TPSS run on Pb3Zr2TiO9 (Pm) finished: volume = 14.0 Å³ per atom
rev-vdW-DF2 run on Ga2 Ge1 Te4 (R3m) finished: volume = 27.1 Å³ per atom
PET-OMAD-S+D3(BJ) (machine-learned potential) run on gallium antimonide finished: volume = 27.5 Å³ per atom
SevenNet-l3i5 (machine-learned potential) run on HfZrSi2 (Pmc21), +1.6% biaxial strain in the (010) plane finished: volume = 17.9 Å³ per atom